r2SCAN+rVV10 predicts that Zn_1 on Mg(0001) has a shortest interatomic distance to Mg at the top of the lowest hopping barrier of 2.65 Å, a Δz from the clean surface's topmost atom, at the saddle point of the hop with the lowest activation energy of 1.76 Å and an absolute value of the Hirshfeld-projected spin moment on the adatom, easiest-hop TS of 0.00 Bohr magnetons.